Computed values

Q: What does HSE03 give for Fe9Al2Ga [P-3m1]?
A: The volume is 12.9 Å³ per atom.

Task: estimate the HSE12s result for La4PS3 [I4/mmm].
Answer: volume 25.8 Å³ per atom

Task: estimate the PBEsol result for Ag8Au [I4/mmm].
Answer: volume 16.7 Å³ per atom

Task: estimate the PBEsol result for Cu2MnGeS4 [Fmm2].
Answer: volume 18.4 Å³ per atom

Q: What does r²SCAN+D3(BJ) give for VTi [P4/nmm]?
A: The volume is 14.9 Å³ per atom.

Q: What does PBEsol give for Pb5SnSeTe2S3 [Pm]?
A: The volume is 29.3 Å³ per atom.

Q: What does PBEsol give for Cu2CaSrCl8 [I422]?
A: The volume is 23.1 Å³ per atom.

Q: What does r2SCAN give for Ru5Pt3 [C2/m]?
A: The volume is 14.2 Å³ per atom.

Task: estimate the PET-OMAD-S (machine-learned potential) result for InBaSb [Pnma].
Answer: volume 35.4 Å³ per atom

Task: estimate the PBEsol result for SnZr2HfO8 [P-42m].
Answer: volume 11.0 Å³ per atom

Q: What does PBEsol give for Zn3AuCa [Cmcm]?
A: The volume is 18.7 Å³ per atom.

Task: estimate the PBEsol result for Ga2Ca8Si [C2/m].
Answer: volume 29.2 Å³ per atom